Computed values

At the r2SCAN level, an isolated 1.21 nm thick (110) slab of Rh in Fm-3m, No. 225 (9-atomic-layer slab, ordered Cl adsorption on the top side at a coverage of 9.8 × 10¹⁴ atoms/cm², conduction along [001] at 300 K) (remark: not checked against measurements; magnetic here, unlike the bulk, perhaps spuriously; functionals differ widely on its moments; the adsorbed atoms are so close that they probably repel and overlap) shows a width-normalized ballistic conductance at ΔEF = -0.2 eV of 18.3 G₀/nm, a width-normalized ballistic conductance at ΔEF = -0.1 eV of 18.4 G₀/nm, a width-normalized ballistic conductance at ΔEF = +0.1 eV of 18.7 G₀/nm and a width-normalized ballistic conductance at ΔEF = +0.2 eV of 19.1 G₀/nm.
At the HSE06 on r²SCAN geometries level, an O atom (bonded to 2 Ga and 1 Zn; 3.57 Å from the defect) at an O vacancy holding two H (charge 0; as two H on metals; the missing O was bonded to 2 Ga and 2 Zn; nearest metals Zn at 1.8 Å, Ga at 2.0 Å, Ga at 2.1 Å, Zn at 2.3 Å and Ga at 3.3 Å) in Ga-Zn-O in the amorphous phase (Ga:Zn at. ratio 5:1) (remark: such values missed their lab check; a learned potential made the glass) shows a ¹⁷O quadrupolar coupling constant C_Q of 5.31 MHz.
At the LAK on r²SCAN geometries level, an In atom (bonded to 5 O; 3.72 Å from the defect) at an O vacancy holding one H (charge +1; as H on metal; the missing O was bonded to 1 In and 3 Zn; nearest metals Zn at 1.8 Å, In at 2.1 Å, Zn at 2.4 Å, Zn at 2.4 Å and In at 3.6 Å) in In-Ga-Zn oxide (amorphous, 5:1:6 metal atomic ratio) (remark: such values missed their lab check, which had only other elements; a learned potential made the glass) shows a ¹¹⁵In nuclear quadrupole coupling constant (C_Q) of 105 MHz.
According to transition-state theory on rev-vdW-DF2//r²SCAN+rVV10, dichlorobis(cyclopentadienyl)hafnium adsorbed on a full inhibitor layer of acetic acid (bound by AcOH → C2H3O2* + ½ H2; 7.6 per nm²) on bare Ru(0001) slab (1.57 nm² supercell, gas pressure 10 Pa) (remark: not checked against measurements; with estimated vibrations) has a log₁₀ of the equilibrium fractional surface coverage of the undissociated molecule at 250 °C, reactions excluded of -10.9.
At the ωB97M-V/C-PCM//B3LYP-D4 level, the aqueous Si(OH)3-SiH3 + H2O reaction assisted by NH3 (Si–Si cleavage in a cluster model of silicon) (3 added explicit waters, c(etchant) = 1 mol/L, along the associative path) (remark: this method missed its lab check) shows a relative free energy of the product complex (PC) at 25 °C, with the sum of the isolated reactants set to zero of -88.1 kJ/mol.
At the r²SCAN-D4//ωB97X-D3(BJ) level, the gas-phase dissociative ionization e⁻ + ZrCpCl → ZrCp + Cl⁺ + 2 e⁻ (remark: not checked against measurements; a ground state's spin is unsure) shows an Eth (thermochemical, 0 K) of 18.57 eV.
At the harmonic transition-state theory on r²SCAN+rVV10//rev-vdW-DF2 level, the surface reaction Co(CO)4(ad) → Co(CO)3(ad) + CO(ad) on Si-terminated CoSi2(111) after deposition of 16.1 Si atoms/nm² (surface cell area 1.12 nm²) (remark: the same calculation in rev-vdW-DF2 missed its lab check on clean surfaces' barriers; the barrier may be too high, as the path starts above the reactants' lowest state) shows a log10(k1/s⁻¹), forward step, T = 200 °C of 4.9, a log10(k1/s⁻¹), forward step, T = 300 °C of 6.2, a log10(k1/s⁻¹), forward step, T = 400 °C of 7.2, a common logarithm of the rate constant of the back reaction in s⁻¹ per site, at 300 °C and unit coverages of 10.6 and a common logarithm of the reaction probability per molecule striking the surface from the gas at 300 °C of 0.0.
At the LDA on r²SCAN+rVV10 geometries level, an unsupported 5-cation-layer (111) slab cleaved from ferroelectric o-Hf0.5Zr0.5O2 (Pca21) (clean slab, biaxial strain of -1.5%, polar axis along c, alternating Hf/Zr layers) (remark: not checked against measurements; includes the effect of the field from its faces' net charge) shows a surface excess energy per unit area, averaged over both sides and referenced to the equally strained crystal of 1.553 J m⁻² and an energy difference ΔE relative to the undeformed monoclinic (P21/c) bulk crystal of 467.2 meV per cation.